Calculated properties

## MgGeO₃ [P2₁/m], pressure: 1 GPa
OFR2 results
electron effective mass m*: 0.37 m₀

## indium gallium aluminum nitride (InGa₃Al₂N₆) [R3]
DFT (r2SCAN) results
electron effective mass m*: 0.21 m₀

## CAuClSe [Cmcm], -1.5% biaxial strain in the (010) plane
r²SCAN+D3(BJ) results
remark: doubtful
electron effective mass m*: 0.95 m₀

## Xe [P6₃/mmc], pressure: 2 GPa
rev-vdW-DF2 results
electron effective mass m*: 0.32 m₀

## C₇H₆Cl₄N₂O₂ [Cc], pressure: 2 GPa
r²SCAN+D3(BJ) results
electron effective mass m*: 3.10 m₀

## C6H3I3 [C2/c]
DFT-LDA results
electron effective mass m*: 0.92 m₀

## X2-Y2SiO5 [C2/c], +2% biaxial strain in the (001) plane, other dimensions held
DFT (PBEsol) results
electron effective mass m*: 0.52 m₀

## IBr₃ [P1̄]
r²SCAN+D3(BJ) results
remark: doubtful
electron effective mass m*: 0.39 m₀

## LiCdI3 [C2/m]
optB88-vdW results
electron effective mass m*: 0.35 m₀

## tin platinum sulfide (SnPtS₄) [Imma]
DFT (PBEsol) results
electron effective mass m*: 0.44 m₀

## Na₂Al₂SeS₃ [C2]
hybrid DFT (HSE06) results
electron effective mass m*: 0.28 m₀

## calcium zinc oxide (CaZn₂O₃) [P3m1], pressure: 6 GPa
DFT (PBEsol) results
electron effective mass m*: 0.23 m₀